cubic CuIr2S4
functional: DFT (PBE)
energy of formation: -0.38 eV per atom

Al1 N3 Sc2 (Immm, orthorhombic)
functional: DFT (PBE)
energy of formation: -1.58 eV per atom

Al1 B4 V1 (Pmmm, orthorhombic)
functional: MACE-MPA-0 (machine-learned potential)
energy of formation: -0.37 eV per atom

Bi4 O1 Se5, 2D sheet
functional: SevenNet-l3i5 (machine-learned potential)
energy of formation: -0.46 eV per atom